DFT results

a Si dangling bond (backed by three O) with added H near the interface of SiO2 on Si0.75Ge0.25(001) strained to Si, 3.6 Å into the amorphous SiO2 from interface 2 by r2SCAN (remark: one site in one model; a lower structure may be missing; the same calculation in HSE06 missed its lab check) → E_B for H relative to H_i 5.4 Å into a-SiO2 (E_F at Si0.75Ge0.25 VBM, E_B > 0 bound) 3.56 eV, H binding energy (positive if bound) relative to interstitial H 5.4 Å into amorphous SiO2, Fermi level at mid-gap of Si0.75Ge0.25 3.83 eV, E_b,H (positive if bound) w.r.t. interstitial H 5.4 Å into amorphous SiO2 at E_F = E_C(Si0.75Ge0.25) 3.54 eV